{"formula": "Si (silicon)", "case": "nearest-neighbor Al_Si–Cr_i pair, charge 0, spin 5/2, about C3v symmetry, nucleus: Al with 4 Si at 2.36 to 2.49 Å and 1 Cr at 2.51 Å, part of the defect, 2.51 Å from the atom with the most spin", "xc": "HSE06 hybrid DFT", "²⁷Al quadrupolar coupling constant [MHz]": -11.7, "electric field gradient asymmetry parameter": 0.00, "∫(ρ↑ − ρ↓) dV over the atom's Voronoi cell [electrons]": 0.077, "s contribution to the site's PAW-sphere spin magnetisation [electrons]": -0.004, "integrated p spin density inside the atomic PAW sphere [electrons]": 0.014, "d-projected spin magnetization within the atom's PAW sphere [electrons]": 0.005}
{"formula": "AlN (aluminum nitride)", "case": "O_N center, charge 0, spin 1/2, about Cs symmetry, nucleus: Al with 4 N at 1.87 to 1.91 Å, 3.11 Å from the atom with the most spin, mean of 2 alike", "xc": "r2SCAN on HSE06 geometries", "remark": "this charge is never the stable one", "²⁷Al quadrupolar coupling constant [MHz]": 1.93, "∫(ρ↑ − ρ↓) dV over the atom's Voronoi cell [electrons]": 0.011}